[PBEsol] ScGeO (space group P4/nmm), Cl substituting for O (Cl_O), 1 of 8 replaced: density of states within about 0.4 eV of the Fermi energy = 0.211 states/eV per atom
[r2SCAN] MgZr4Zn (space group P4/mmm), Hf substituting for Zr (next to 4 Mg and 8 Zr), 1 in 16 (remark: doubtful: it relaxed to a cell whose proportions differ from the given one's by over 8%): density of states within about 0.4 eV of the Fermi energy = 0.835 states/eV per atom
[AM05] γ-vanadium dihydride (space group Fm3̄m): density of states within about 0.4 eV of the Fermi energy = 0.507 states/eV per atom
[TM] Ta₃Ir₃RuAl (space group I4/mmm): density of states within about 0.4 eV of the Fermi energy = 0.692 states/eV per atom
[PBEsol] GaAlAs2 (space group P-3m1), Si substituting for Ga, 1 in 9: density of states within about 0.4 eV of the Fermi energy = 0.368 states/eV per atom
[HSE06] Y₂BiO₂ (space group I4/mmm), S substituting for O (S_O), 1 of 10 replaced: density of states within about 0.4 eV of the Fermi energy = 0.116 states/eV per atom
[LDA] Cr3Si-type Ti₃Pt, Ir substituting for Pt (Ir_Pt), 1 of 8 replaced: density of states within about 0.4 eV of the Fermi energy = 1.280 states/eV per atom
[PBEsol] Fe6Pt3PdNi2 (space group P4/mmm), Cr substituting for Fe (site 1 of 3), 4.17% Cr (remark: doubtful): density of states within about 0.4 eV of the Fermi energy = 0.840 states/eV per atom, spin polarization ratio near the Fermi energy = -43.23 %, net spin magnetic moment per cell = 71.42 μ_B, largest atomic spin magnetic moment = 2.897 μ_B
[HSE06] NbPd₁₄Au (space group P4/mmm), neutral Pd-site vacancy (V_Pd) (site 2 of 5), periodic cell with 32 atoms: density of states within about 0.4 eV of the Fermi energy = 0.712 states/eV per atom
[PBEsol] TiNbGaC (space group P6₃mc): density of states within about 0.4 eV of the Fermi energy = 0.334 states/eV per atom
[HSE12s] MnFeSi₂ (space group P4/mmm): density of states within about 0.4 eV of the Fermi energy = 0.413 states/eV per atom
[PBEsol] Sc₆BiO₁₂ (space group R3̄): density of states within about 0.4 eV of the Fermi energy = 0.562 states/eV per atom, modulus of rigidity (Hill average) = 59.74 GPa, isotropic Young's modulus in the Voigt–Reuss–Hill (VRH) scheme = 159.0 GPa, second-order elastic constant C11 = 236.6 GPa, second-order elastic constant C12 = 133.3 GPa, second-order elastic constant C13 = 100.6 GPa